1. CdSe (cadmium selenide) [Fm$\bar{3}$m], cobalt-for-cadmium substitution ($\mathrm{Co_{Cd}}$), 1 in 16: PBEsol energy of substitution 1.19 eV
2. AlCo$_{2}$Ge [P4/mmm], indium-for-germanium substitution ($\mathrm{In_{Ge}}$), 1 in 8: r²SCAN degree of spin polarisation around E$_{F}$ 32.62 %, M$_{tot}$ per cell 10.24 Bohr magnetons, largest single-site spin moment (m$_{max}$) 0.800 Bohr magnetons
3. Ag$_{7}$Au$_{2}$Ga$_{2}$ [C2/m], (110)-oriented surface, 9.3 Å film: HSE06 work function Φ 4.39 eV
4. FeNb$_{3}$Ta$_{2}$ [Cm]: PBEsol+DMFT maximum dynamically screened moment of a d shell in the paramagnetic state 0.383 Bohr magnetons, largest instantaneous d-shell magnetic moment 1.861 Bohr magnetons, quasi-particle mass in units of the bare band mass 1.213
5. AlFeMnMo [F$\bar{4}$3m], (110)-oriented surface, 4.1 Å film: PBEsol surface formation energy 2.67 J/m2
6. alpha-niobium dioxide [I4$_{1}$/a], neutral oxygen vacancy ($\mathrm{V_{O}}$) (site 4 of 4), 48-atom cell: r²SCAN mean outward relaxation of the nearest neighbours around the defect 0.038 Å, maximum host-atom displacement 0.201 Å
7. Rh$_{2}$YZn$_{4}$ [P4$_{2}$/mnm]: HSE06 (remark: doubtful: it includes the strain energy of another functional's geometry) heat of formation -0.57 eV atom⁻¹
8. W3MoS6Se2 [P-6m2]: TPSSh theoretical largest E$_{g}$ near the Fermi energy 0.632 eV, theoretical energy gap between occupied and unoccupied states 0.632 eV
9. WMoSTe2Se [Pm]: PBEsol+DMFT maximum dynamically screened moment of a d shell in the paramagnetic state 0.062 Bohr magnetons, largest instantaneous d-shell magnetic moment 1.752 Bohr magnetons
10. Hf$_{4}$In$_{2}$N$_{7}$Sc [C2/m], neutral hafnium vacancy ($\mathrm{V_{Hf}}$) (site 1 of 2), 28-atom cell: r²SCAN mean outward relaxation of the nearest neighbours around the defect 0.138 Å, maximum host-atom displacement 0.209 Å
11. BiCaCu [P31m], neutral antisite bismuth on the calcium sublattice ($\mathrm{Bi_{Ca}}$), 27-atom cell: r²SCAN maximum host-atom displacement 0.304 Å
12. CoCu$_{5}$Ti$_{6}$ [C2/m]: MACE-MPA-0 (machine-learned potential) (remark: doubtful: it relaxed to a cell whose proportions differ from the given one's by over 8%) polycrystalline shear modulus in the Voigt-Reuss-Hill approximation 25.98 GPa, Young's modulus (Voigt–Reuss–Hill average) 72.58 GPa, polycrystalline Poisson's ratio ν (Hill average) 0.397, longitudinal sound velocity v$_{l}$ (polycrystalline) 4.850 km s⁻¹, transverse sound velocity v$_{t}$ of the polycrystalline aggregate 2.005 km s⁻¹, θ$_{D}$ from the mean sound velocity 278.8 K
13. CaYRhPd [F-43m]: OFR2 density of states within about 0.4 eV of the Fermi energy 0.451 states/eV per atom
14. Mn$_{3}$Sn [P6$_{3}$/mmc], (10$\bar{1}$0)-oriented surface, 9.3 Å film: PBEsol (remark: doubtful) density of states within about 0.2 eV of the Fermi energy 0.974 states/eV per atom, degree of spin polarisation around E$_{F}$ -12.06 %, largest single-site spin moment (m$_{max}$) 2.551 Bohr magnetons
15. CLa$_{3}$Pb [Pm$\bar{3}$m]: r²SCAN lattice parameter along the a axis 5.241 Å
16. PbSrTe$_{2}$ [P$\bar{3}$1m]: vdW-DF3-opt1 theoretical band gap 0.79 eV
17. BaBiLi [P6$_{3}$/mmc], sulfur-for-bismuth substitution ($\mathrm{S_{Bi}}$), 1 in 8: r²SCAN (remark: doubtful) mean distance between the dopant and its 3 nearest neighbours 2.644 Å
18. ZrSi2O6 [C2/c], (001) surface, 10.2 Å film: r²SCAN+rVV10 CBM depth below vacuum 2.63 eV
19. AgBr$_{3}$Rb [I4/m], neutral bromine vacancy ($\mathrm{V_{Br}}$) (4-fold site), 30-atom cell, from the pure elements: PET-OMAD-S (machine-learned potential) defect formation energy 0.75 eV
20. Ge$_{3}$SeSn$_{2}$Te$_{4}$ [Cm], neutral tellurium vacancy ($\mathrm{V_{Te}}$) (site 1 of 4), 30-atom cell, from the pure elements: PET-OMAD-S (machine-learned potential) (remark: doubtful: it includes the strain energy of another functional's geometry) defect formation energy 2.53 eV
21. Cd$_{4}$SSe$_{3}$ [Pm], neutral selenium vacancy ($\mathrm{V_{Se}}$) (site 2 of 6), 32-atom cell, from the pure elements: r²SCAN defect formation energy 2.97 eV
22. Ag$_{3}$Ba$_{5}$ [Fmmm]: r²SCAN lattice parameter along the a axis 12.47 Å, b lattice parameter 12.47 Å, c 17.02 Å
23. CaCu$_{2}$O$_{3}$ [Pmmn], lanthanum-for-calcium substitution ($\mathrm{La_{Ca}}$), 1 in 8: r²SCAN density of states within about 0.4 eV of the Fermi energy 0.308 states/eV per atom
24. Sn2SbAsSTe4 [C2/m]: rev-vdW-DF2 mean atomic volume 29.6 Å³/atom